Calculated properties

V2(PO4)3 (space group P-1)
functional: r2SCAN+U
electron DOS effective mass: 8.3 mₑ
NC (300 K): 6e+20 per cm³
separation between the lowest conduction band and the next one of the same spin: 0.00 eV
absolute energy difference between the majority- and minority-spin conduction band edges: 0.09 eV
mh: 28 mₑ
valence-band density-of-states effective mass: 10 mₑ

O2Si (space group Cmce, No. 64)
functional: r2SCAN
electron DOS effective mass: 0.61 mₑ
NC (300 K): 1.2e+19 per cm³
CB1–CB2 separation: 1.68 eV
mh: 2.4 mₑ
valence-band density-of-states effective mass: 4.0 mₑ
NV (300 K): 2e+20 per cm³

Fe2MoO9Sr3 (space group C2/m, No. 12)
functional: r2SCAN+U
electron DOS effective mass: 4.0 mₑ
NC (300 K): 2e+20 per cm³
separation between the lowest conduction band and the next one of the same spin: 0.11 eV
mh: 1.4 mₑ
valence-band density-of-states effective mass: 3.4 mₑ
NV (300 K): 1.6e+20 per cm³

Al2Br8InTl (space group R-3, No. 148)
functional: r2SCAN+rVV10
electron DOS effective mass: 3.0 mₑ
NC (300 K): 1.3e+20 per cm³
CB1–CB2 separation: 0.13 eV
mh: 2.3 mₑ
valence-band density-of-states effective mass: 4.6 mₑ
NV (300 K): 2.4e+20 per cm³

RaYCuSe3 (space group Cmcm)
functional: r2SCAN+rVV10
electron DOS effective mass: 0.58 mₑ
NC (300 K): 1.1e+19 per cm³
CB1–CB2 separation: 0.47 eV
mh: 0.75 mₑ
valence-band density-of-states effective mass: 0.84 mₑ
NV (300 K): 1.9e+19 per cm³

SeO2 (space group Cc)
functional: r2SCAN+rVV10
electron DOS effective mass: 3.9 mₑ
NC (300 K): 1.9e+20 per cm³
CB1–CB2 separation: 0.33 eV
mh: 3.5 mₑ
valence-band density-of-states effective mass: 5.1 mₑ
NV (300 K): 2.9e+20 per cm³

K2S2O5 (space group P21/m)
functional: r2SCAN
electron DOS effective mass: 2.5 mₑ
NC (300 K): 1e+20 per cm³
CB1–CB2 separation: 0.13 eV
mh: 10 mₑ
valence-band density-of-states effective mass: 8.0 mₑ
NV (300 K): 5.7e+20 per cm³

K5PaS5 (space group C2/m)
functional: r2SCAN+rVV10
electron DOS effective mass: 25 mₑ
NC (300 K): 3.2e+21 per cm³
CB1–CB2 separation: 0.06 eV
mh: 6.1 mₑ
valence-band density-of-states effective mass: 12 mₑ
NV (300 K): 1.1e+21 per cm³

Cu2HgO (space group I4_1/amd, No. 141)
functional: r2SCAN
electron DOS effective mass: 1.3 mₑ
NC (300 K): 3.8e+19 per cm³
CB1–CB2 separation: 0.64 eV
mh: 1.5 mₑ
valence-band density-of-states effective mass: 4.9 mₑ
NV (300 K): 2.7e+20 per cm³

FeO24P6W3 (space group P1, No. 1)
functional: r2SCAN+U
electron DOS effective mass: 4.5 mₑ
NC (300 K): 2.4e+20 per cm³
separation between the lowest conduction band and the next one of the same spin: 0.02 eV
absolute energy difference between the majority- and minority-spin conduction band edges: 0.56 eV
mh: 15 mₑ
valence-band density-of-states effective mass: 5.9 mₑ

Cl6GdK3 (space group R-3, No. 148)
functional: r2SCAN+rVV10
electron DOS effective mass: 28 mₑ
NC (300 K): 3.7e+21 per cm³
separation between the lowest conduction band and the next one of the same spin: 0.06 eV
absolute energy difference between the majority- and minority-spin conduction band edges: 1.19 eV
mh: 4.4 mₑ
valence-band density-of-states effective mass: 2.6 mₑ

B3Be2O7Rb (space group Pmn2_1, No. 31)
functional: r2SCAN
electron DOS effective mass: 0.65 mₑ
NC (300 K): 1.3e+19 per cm³
CB1–CB2 separation: 0.08 eV
mh: 18 mₑ
valence-band density-of-states effective mass: 19 mₑ
NV (300 K): 2.1e+21 per cm³

AcK2NdTe4 (space group P2/m, No. 10)
functional: r2SCAN+rVV10
electron DOS effective mass: 0.82 mₑ
NC (300 K): 1.9e+19 per cm³
CB1–CB2 separation: 0.05 eV
mh: 0.71 mₑ
valence-band density-of-states effective mass: 1.1 mₑ
NV (300 K): 3e+19 per cm³

C12H12Eu2O16 (space group P-1, No. 2)
functional: r2SCAN+rVV10
electron DOS effective mass: 14 mₑ
NC (300 K): 1.4e+21 per cm³
separation between the lowest conduction band and the next one of the same spin: 0.00 eV
absolute energy difference between the majority- and minority-spin conduction band edges: 2.96 eV
mh: 17 mₑ
hole eff. mass (in-plane): 13 mₑ

H4NiSr2 (space group Pmmn, No. 59)
functional: r2SCAN
electron DOS effective mass: 1.6 mₑ
NC (300 K): 4.9e+19 per cm³
CB1–CB2 separation: 0.96 eV
mh: 2.1 mₑ
valence-band density-of-states effective mass: 5.4 mₑ
NV (300 K): 3.2e+20 per cm³

DyRb2Se4Tm (space group P2/m, No. 10)
functional: r2SCAN+rVV10
electron DOS effective mass: 1.2 mₑ
NC (300 K): 3.2e+19 per cm³
CB1–CB2 separation: 0.00 eV
mh: 0.70 mₑ
valence-band density-of-states effective mass: 1.4 mₑ
NV (300 K): 4.2e+19 per cm³

As2O12SZr2 (space group Cc, No. 9)
functional: r2SCAN
electron DOS effective mass: 10 mₑ
NC (300 K): 8.4e+20 per cm³
CB1–CB2 separation: 0.00 eV
mh: 6.7 mₑ
valence-band density-of-states effective mass: 6.8 mₑ
NV (300 K): 4.4e+20 per cm³

Sr2CuO2I (space group R-3m)
functional: r2SCAN
electron DOS effective mass: 2.5 mₑ
NC (300 K): 9.9e+19 per cm³
CB1–CB2 separation: 1.57 eV
mh: 17 mₑ
valence-band density-of-states effective mass: 25 mₑ
NV (300 K): 3e+21 per cm³

RbCuO (space group I4/mmm)
functional: r2SCAN
electron DOS effective mass: 0.68 mₑ
NC (300 K): 1.4e+19 per cm³
CB1–CB2 separation: 0.58 eV
mh: 8.2 mₑ
valence-band density-of-states effective mass: 13 mₑ
NV (300 K): 1.2e+21 per cm³

AmGeO8P2 (space group C2/m, No. 12)
functional: r2SCAN
electron DOS effective mass: 0.30 mₑ
NC (300 K): 4.1e+18 per cm³
separation between the lowest conduction band and the next one of the same spin: 1.55 eV
absolute energy difference between the majority- and minority-spin conduction band edges: 0.21 eV
mh: 39 mₑ
valence-band density-of-states effective mass: 23 mₑ

CrN3Na3 (space group Cmc2_1, No. 36)
functional: r2SCAN
electron DOS effective mass: 2.1 mₑ
NC (300 K): 7.5e+19 per cm³
CB1–CB2 separation: 1.15 eV
mh: 3.0 mₑ
valence-band density-of-states effective mass: 6.2 mₑ
NV (300 K): 3.9e+20 per cm³

NbO24P6Ti3V2 (space group R3, No. 146)
functional: r2SCAN+U
electron DOS effective mass: 12 mₑ
NC (300 K): 1.1e+21 per cm³
separation between the lowest conduction band and the next one of the same spin: 0.20 eV
valence-band density-of-states effective mass: 16 mₑ
NV (300 K): 1.6e+21 per cm³
splitting between the top valence band and the next same-spin band: 0.03 eV

FeGa2O6Sn (space group P1, No. 1)
functional: r2SCAN+U
electron DOS effective mass: 0.16 mₑ
NC (300 K): 1.6e+18 per cm³
separation between the lowest conduction band and the next one of the same spin: 3.64 eV
absolute energy difference between the majority- and minority-spin conduction band edges: 0.13 eV
mh: 27 mₑ
valence-band density-of-states effective mass: 18 mₑ

Ca2F8HgSr (space group Pmmm, No. 47)
functional: r2SCAN
electron DOS effective mass: 0.89 mₑ
NC (300 K): 2.1e+19 per cm³
CB1–CB2 separation: 3.90 eV
mh: 4.3 mₑ
valence-band density-of-states effective mass: 6.2 mₑ
NV (300 K): 3.9e+20 per cm³

AlO3Ti (space group P1, No. 1)
functional: r2SCAN+U
electron DOS effective mass: 7.9 mₑ
NC (300 K): 5.5e+20 per cm³
separation between the lowest conduction band and the next one of the same spin: 0.31 eV
mh: 5.6 mₑ
valence-band density-of-states effective mass: 7.6 mₑ
NV (300 K): 5.3e+20 per cm³

CH4MoN2O4 (space group P2/c, No. 13)
functional: r2SCAN+rVV10
electron DOS effective mass: 16 mₑ
NC (300 K): 1.6e+21 per cm³
CB1–CB2 separation: 0.00 eV
mh: 4.5 mₑ
valence-band density-of-states effective mass: 4.0 mₑ
NV (300 K): 2e+20 per cm³

Cs2O7S2 (space group C2/c, No. 15)
functional: r2SCAN
electron DOS effective mass: 0.53 mₑ
NC (300 K): 9.6e+18 per cm³
CB1–CB2 separation: 1.04 eV
valence-band density-of-states effective mass: 37 mₑ
NV (300 K): 5.7e+21 per cm³
energy offset between the first and second valence bands: 0.00 eV

Bi2SSr4 (space group Cmce, No. 64)
functional: r2SCAN+rVV10
electron DOS effective mass: 0.14 mₑ
NC (300 K): 1.3e+18 per cm³
CB1–CB2 separation: 0.49 eV
mh: 0.78 mₑ
valence-band density-of-states effective mass: 0.94 mₑ
NV (300 K): 2.3e+19 per cm³

CdH10N4O8S2 (space group P-1, No. 2)
functional: r2SCAN+rVV10
electron DOS effective mass: 0.87 mₑ
NC (300 K): 2e+19 per cm³
CB1–CB2 separation: 1.98 eV
mh: 3.1 mₑ
valence-band density-of-states effective mass: 4.4 mₑ
NV (300 K): 2.4e+20 per cm³

Pb2Cu(OH)4Cl2 (space group P4mm)
functional: r2SCAN+rVV10
electron DOS effective mass: 13 mₑ
NC (300 K): 1.2e+21 per cm³
separation between the lowest conduction band and the next one of the same spin: 1.02 eV
mh: 1.9 mₑ
valence-band density-of-states effective mass: 9.3 mₑ
NV (300 K): 7.2e+20 per cm³

tetragonal LaOCl (space group P4/nmm)
functional: r2SCAN
electron DOS effective mass: 0.83 mₑ
NC (300 K): 1.9e+19 per cm³
CB1–CB2 separation: 0.68 eV
mh: 2.1 mₑ
valence-band density-of-states effective mass: 8.2 mₑ
NV (300 K): 5.9e+20 per cm³

double perovskite La2NaO6Os
functional: r2SCAN
electron DOS effective mass: 6.4 mₑ
NC (300 K): 4.1e+20 per cm³
separation between the lowest conduction band and the next one of the same spin: 0.04 eV
mh: 4.2 mₑ
valence-band density-of-states effective mass: 4.2 mₑ
NV (300 K): 2.1e+20 per cm³